DFT results

Q: What does RPBE//rev-vdW-DF2 give for the ring-opening step cyclo[C(C)CCHCHCH]* -> CCHCHCHCC* on the Ru(0001) surface?
A: The activation barrier from the adsorbed reactant is 0.46 eV.

Task: estimate the r²SCAN+rVV10//rev-vdW-DF2 result for the elementary step CH3OH* → CH3O* + H* on CH2CHCH2-covered Mo(110) with 2.7 preadsorbed CH2CHCH2 per nm² (1.12 nm² cell) (remark: the same calculation in rev-vdW-DF2 missed its lab check on clean surfaces' barriers).
Answer: activation barrier from the adsorbed reactant 0.29 eV, reverse activation barrier from the separately adsorbed products 2.01 eV and energy of the transition state less that on the clean surface, both relative to the gas 0.25 eV

Q: What does r²SCAN+rVV10//rev-vdW-DF2 give for the elementary step CH3C(CH3)O* → CH3CCH3* + O* at the N/Ti-terminated (100) surface of TiN (remark: the same calculation in rev-vdW-DF2 missed its lab check)?
A: The activation barrier from the adsorbed reactant is 0.85 eV and the energy of the transition state relative to the gas-phase reactant is -0.47 eV.

Q: What does optB88-vdW//rev-vdW-DF2 give for the reaction (Cp)* → CHCHCHCHCH* on Rh(111) precovered with 9.9 O per nm² (1.01 nm² cell) (remark: the same calculation in rev-vdW-DF2 missed its lab check on clean surfaces' barriers; the layer rearranges into a higher form than its reference, and a lower one may exist; the search may have missed a lower arrangement of the layer)?
A: The activation barrier from the adsorbed reactant is 1.74 eV, the reverse activation barrier from the adsorbed product is 0.19 eV and the energy of the transition state less that on the clean surface, both relative to the gas is 1.85 eV.

Q: What does rev-vdW-DF2 give for the reaction MoNCl2* → MoNCl* + Cl* on Mo/N-terminated β-Mo2N(001) (remark: this method missed its lab check)?
A: The activation barrier from the adsorbed reactant is 0.43 eV.

Task: estimate the rev-vdW-DF2 result for the reaction CO* → C* + O* on Ir(111) precovered with 3.9 CH per nm² (1.03 nm² cell) (remark: this method missed its lab check on clean surfaces' barriers).
Answer: activation barrier from the adsorbed reactant 3.42 eV, reverse activation barrier from the separately adsorbed products 1.75 eV, energy of the transition state relative to the gas-phase reactant 1.41 eV and energy of the transition state less that on the clean surface, both relative to the gas 0.47 eV

Q: What does RPBE//rev-vdW-DF2 give for the reaction MoF5* → MoF4* + F* on Si-terminated tetragonal MoSi2(112) (remark: further bonds break past the saddle)?
A: The activation barrier from the adsorbed reactant is 0.19 eV and the energy of the transition state relative to the gas-phase reactant is -1.54 eV.

Q: What does rev-vdW-DF2 give for SiH3SiH2SiH2(a) → SiH3SiH2(a) + SiH2(a) at the Si-terminated Mo3Si(110) surface (remark: this method missed its lab check; an adsorbate has partly split; further bonds break past the saddle)?
A: The activation barrier from the adsorbed reactant is 0.30 eV.

Task: estimate the optB88-vdW//rev-vdW-DF2 result for loss of one H atom from adsorbed CH3OH to the surface, forming CH3O* and H*, on Si-terminated TiSi2 (C54) (111) (remark: the same calculation in rev-vdW-DF2 missed its lab check).
Answer: activation barrier from the adsorbed reactant 0.44 eV and energy of the transition state relative to the gas-phase reactant -0.06 eV

Q: What does r²SCAN+rVV10//rev-vdW-DF2 give for the reaction WH2(Cp)* → WH2* + (Cp)* on W(110) (remark: the same calculation in rev-vdW-DF2 missed its lab check; DFT didn't follow the whole path)?
A: The activation barrier from the adsorbed reactant is 1.47 eV.

Task: estimate the rev-vdW-DF2 result for the dissociation of adsorbed CH3O into adsorbed HCHO and H on Pt(111) (remark: this method missed its lab check).
Answer: activation barrier from the adsorbed reactant 0.24 eV

Task: estimate the rev-vdW-DF2 result for the reaction SiClOC(CH3)(CHC(CH3)(O))* → SiOC(CH3)(CHC(CH3)(O))* + Cl* on Si-terminated CoSi2(111) (remark: this method missed its lab check).
Answer: activation barrier from the adsorbed reactant 1.01 eV